Computed values

With HSE06 on r2SCAN+rVV10 geometries, we obtain for zinc blende AlN with Ca on 4.17% of the cation sites and Hf on 4.17% of the cation sites (stress-free, one quasi-random Al44Ca2Hf2N48 cell) (remark: not checked against measurements) an energy above the wurtzite phase of 77.0 meV per formula unit. Calculations on a substitutional Cr impurity at the In site in bixbyite indium sesquioxide (C2-symmetric In site, charge +1, 2 unpaired electrons, no free-carrier scattering, 1e20 defects/cm³) with PBEsol (partly with r2SCAN force constants) + T-matrix and Boltzmann transport (remark: the same calculation in r2SCAN missed its lab check on dopants that give free carriers; the defect's scattering is probably a little low; leaves out scattering by the defect's spin or reorientation) yield a phonon thermal conductivity degradation (T = 300 K) of 7.0 % and a defect-induced thermal resistivity at room temperature of 5.8 m K/kW.